Simulation summary

Calculations on W on Si's site in W5Si3 (I4/mcm) (the 8h Si site) with r2SCAN + defect scattering theory (remark: not checked against measurements; spin-orbit coupling would change it) yield an isotropic average of the dilute-limit defect resistivity per at.% of 55.2 μΩ cm per at.%, an a-axis residual resistivity per atomic percent in the dilute limit of 56.7 μΩ cm per at.% and a Δρ_0,c per at.% in the dilute limit of 52.1 μΩ cm per at.%.
Calculations on N at the coincidence interface of Ir(111) with N-terminated WC-type TaN(0001) (most stable site, one solute atom per 1.02 nm², matched at 16:13 surface cells, rotated by 13.9°, TaN strained by 2.7% and 2.7%) with r2SCAN (remark: an idealized interface, with no sites tried inside the TaN) yield a shortest N-Ir distance from the solute of 1.93 angstrom, a shortest N-N distance from the solute of 2.59 angstrom, a q_Bader of the N solute of -0.88 e and a volume of the Voronoi polyhedron around the N solute of 10.1 Å^3.
Calculations on gaseous Ge(O)Me2⁻ (doublet, anion of: dimethyloxogermanium) with ωB97X-D3(BJ) yield a Ge-O internuclear distance of 1.700 angstrom, a center–ligand internuclear distance R(Ge–C) of 2.016 angstrom, a carbon–germanium–carbon angle of 102 deg and a C-Ge-O bond angle of 113 deg.
With optB88-vdW//rev-vdW-DF2, we obtain for Ta(CH3O)3 adsorbed on N-terminated ε-TaN(10-11) (remark: the same calculation in rev-vdW-DF2 missed its lab check) an E_f (vs. Ta(s), CH4(g), H2O(g), H2(g)) of -2.32 eV.
With rev-vdW-DF2, we obtain for EtOH adsorbed on bare Ta(110) (coverage 0.81 per nm², intact) (remark: the same calculation in r2SCAN+rVV10 missed its lab check; at best metastable, as a reacted form is lower in r2SCAN+rVV10) an adsorbate binding energy E_b (more negative = stronger binding) of -1.01 eV.
Calculations on the gas-phase reaction GeEt4 + H2S → GeEt3(SH) + C2H6 with ωB97M(2)//PBE0-D3(BJ) (remark: not checked against measurements; the barrier from the reactants' complex may be much higher) yield an apparent enthalpy barrier of the single step at 298 K, relative to infinitely separated reactants of 197.8 kJ mol⁻¹.
With LDA, we obtain for polar orthorhombic (Pca21) Hf0.5Zr0.5O2 with Zn on 6.25% of the cation sites and compensating vacancies on 3.12% of the O sites (stress-free, one quasi-random Hf15Zr15Zn2O62 cell) (remark: not checked against measurements) a unit-cell dimension a of 5.171 angstrom, a lattice parameter b of 5.000 angstrom and a c-axis lattice constant of 5.032 angstrom.
With r2SCAN+rVV10, we obtain for a Si dangling bond back-bonded to three N atoms near the interface of Si3N4 on the polar faces of Al0.25Ga0.75N (5.1 Å into the amorphous Si3N4 from interface 2, the N face, (000-1), of Al0.25Ga0.75N against Si3N4, total charge 0, reaction: Si• + HF → Si-F + H) (remark: one path at one site in one model; a higher saddle may be missing; more than one step, with one saddle converged; not checked against measurements) a relative energy of the transition state (zero: separated neutral dangling bond and HF gas molecule) of -0.31 eV.
Calculations on a substitutional sodium impurity at the indium site in bixbyite In2O3 (C2 site of the In sublattice, no net charge, 1x10^20 defects per cm^3) with HSE06 (partly with r2SCAN force constants) + T-matrix and Boltzmann transport (remark: the same calculation in r2SCAN missed its lab check) yield a κ_L at 200 K of 16.4 W m-1 K-1, a κ_L at 400 K of 8.11 W m-1 K-1 and a κ_L at 600 K of 5.68 W m-1 K-1.
With LAK on r2SCAN geometries, we obtain for a Ga atom (neighbours O at 1.80, 1.80, 1.88 and 1.91 Å; nearest metal Zn at 2.97 Å; 2.62 Å from the defect) at an O vacancy (charge +2; the missing O was bonded to 2 In and 1 Ga; nearest metals In at 2.1 Å, In at 2.5 Å, Ga at 2.6 Å, Ga at 3.2 Å and Zn at 3.6 Å) in low-density amorphous InGaZnO4 (5.53 g/cm³) (remark: such values missed their lab check; a learned potential made the glass; includes a lasting rearrangement of the glass) a ⁷¹Ga quadrupole coupling C_Q (eQV_zz/h) of -27.7 MHz and an asymmetry parameter of the nuclear quadrupole interaction of 0.74.
Calculations on near-interface regular In–O bond, a-Al2O3 on a-InGaZnO4 (3.3 Å into the amorphous InGaZnO4 from interface 2, total charge 0, reaction: In-O + HF → In-F + H-O) with RPBE (remark: one path at one site in one model; the start was held apart, and is no minimum; the start is hardly a minimum; the path dips below its start; not checked against measurements) yield an initial-state energy relative to the isolated neutral site and gas-phase HF of 0.64 eV.
Calculations on gaseous Ag(OH) (name: hydroxosilver) with r2SCAN-D4//ωB97X-D3(BJ) (remark: not checked against measurements) yield a vertical ionisation energy (VIE) of 9.12 eV, an adiabatic ionization potential of 9.00 eV, a vertical EA of 1.17 eV, an adiabatic electron affinity EA_ad of 1.25 eV and a first VDE of the corresponding monoanion of 1.32 eV.
Calculations on the reaction RuF2(OH)(g) + e⁻ → RuF(OH)⁺(g) + F(g) + 2e⁻ with CCSD(T)//ωB97X-D3(BJ) (remark: not checked against measurements; a ground state's spin is unsure) yield a thermodynamic energy threshold E_thr at 0 K of 13.05 eV.
With RPBE//r2SCAN+rVV10, we obtain for the reaction N-H* + N-SiH2(NEt2)* → (N)2SiH2* + HNEt2 (later ligand exchange; following N-H* + SiH2(NEt2)2 → N-SiH2(NEt2)* + HNEt2; the grafted Si is bonded to one NH of the surface) on NH2/NH-terminated β-Si3N4(0001) (6.0 NH2 nm⁻², 6.0 NH nm⁻²) (cell cross-section 1.50 nm² parallel to the surface) (remark: r2SCAN+rVV10 missed its lab check on barriers) an E_a of 2.34 eV and an energy barrier of the reverse surface reaction, from adsorbed products of 1.94 eV.
With r2SCAN, we obtain for an isolated surface vacancy on fcc-Ir(210) (non-reconstructed surface) (remark: not checked against measurements; this ideal face wouldn't be stable in equilibrium) a harmonic TST attempt frequency for the hop across [001] of 4.2 THz and an imaginary frequency of the transition state across [001] (absolute value) of 2.0 THz.
Calculations on a two-atom system of uncharged Ne and As in free space (lowest potential curve found, separated-atom asymptote set to zero) with scalar-relativistic ωB97M-V (remark: not checked against measurements) yield a pair interaction energy at an interatomic distance of 1.6 Å of 4.785 eV, a pair interaction energy at an interatomic distance of 1.8 Å of 2.913 eV, a pair interaction energy at an interatomic distance of 2 Å of 1.829 eV, a pair interaction energy at an interatomic distance of 2.2 Å of 0.978 eV, a pair interaction energy at an interatomic distance of 2.4 Å of 0.512 eV and a pair interaction energy at an interatomic distance of 2.6 Å of 0.262 eV.